DFT results

Crystal  Case  Theory  Remark  Result
conversion of adsorbed CH3OH to adsorbed CH2OH plus adsorbed hydrogen on Ir(211) covered beforehand by 1.6 hfac per nm²  1.82 nm² cell, hfac: hexafluoroacetylacetonate  r2SCAN+rVV10//rev-vdW-DF2  not checked against measurements  reaction energy with each species adsorbed separately -0.60 eV
the reaction SiClN(C(CH3)(NCH(CH3)2))(CH(CH3)2)* → SiN(C(CH3)(NCH(CH3)2))(CH(CH3)2)* + Cl* on Ni/Si-terminated NiSi(010) (axes b < a < c)  -  r2SCAN+rVV10//rev-vdW-DF2  not checked against measurements; the surface itself rearranges  reaction energy with each species adsorbed separately -0.52 eV
reaction ZrCp2Cl2* + AlH2* → ZrCp2Cl* + AlH2Cl* on Al-terminated D023-ZrAl3(110)  -  optB88-vdW//rev-vdW-DF2  this method puts whole depositions too far uphill  reaction energy with each species adsorbed separately -0.67 eV
the reaction CH2C(O)O* → CHC(O)O* + H* on Rh(100)  -  optB88-vdW//rev-vdW-DF2  not checked against measurements  reaction energy with each species adsorbed separately 0.22 eV
HCOOH* dissociation to HCO* + OH* on Ru(0001) with 1.9 chd/nm² preadsorbed  1.59 nm² cell, chd: 1,3-cyclohexadiene  optB88-vdW//rev-vdW-DF2  not checked against measurements; an adsorbed state may be short-lived  reaction energy with each species adsorbed separately -0.54 eV
clean monoclinic HfO2(-111)  reaction CCTBA → CO* + C11H10Co2O5* (dissociative adsorption), cell cross-section 1.31 nm² parallel to the surface  r2SCAN+rVV10  not checked against measurements  reaction energy from separated reactants to product -0.13 eV; E(product, best site found) − E(separated reactants) -1.22 eV
hydrogen-free a-SiOC containing 9 at.% carbon (Si42C10O64 cell)  reaction Si-O + HBr → Si-Br + H-O of one molecule with one Si-O bond, lowest value found among bonds of this type  PBE0-D3(BJ) on r2SCAN+rVV10 geometries  the same calculation in r2SCAN+rVV10 missed its lab check on reaction energies; the glass is a bond-switching model  ΔEr with respect to the isolated gas molecule and the empty glass host (exothermic if < 0) -1.24 eV
β-Si3N4(0001) with 6.0 NH2 and 6.0 NH per nm²  reaction N-H* + N-Zr(NMe2)3* → (N)2Zr(NMe2)2* + HNMe2 (later ligand exchange; following N-H* + Zr(NMe2)4 → N-Zr(NMe2)3* + HNMe2; the grafted Zr is bonded to one NH and one NH2 of the surface), 1.50 nm² cell  rev-vdW-DF2//r2SCAN+rVV10  not checked against measurements; may be largely strain  ΔE_rxn (to separated products) 0.65 eV; reaction energy to the bound products, pre-desorption 0.01 eV; energy of desorption of the volatile reaction product 0.64 eV